* beta-Si₃N₄, C atom occupying a Si lattice site adjacent to a Mg atom occupying a Si lattice site, net charge -2 e: DFT-r2SCAN (remark: such values missed their lab check) initial-state N 1s binding-energy shift from the perfect crystal (one atom 2.8 Å from the defect's centre, the lower in value of 2 sorts there) -2.76 eV, initial-state N 1s binding-energy shift from the perfect crystal (one atom 2.8 Å from the defect's centre, the higher in value of 2 sorts there) 0.32 eV, initial-state N 1s binding-energy shift from the perfect crystal (one atom 3.3 Å from the defect's centre) -2.53 eV, initial-state N 1s binding-energy shift from the perfect crystal (one atom 3.5 Å from the defect's centre) -0.89 eV, initial-state Si 2p binding-energy shift from the perfect crystal (mean over 2 atoms 3.5 Å from the defect's centre) -1.77 eV, initial-state Si 2p binding-energy shift from the perfect crystal (mean over 2 atoms 3.7 Å from the defect's centre, the lower in value of 2 sorts there) -1.54 eV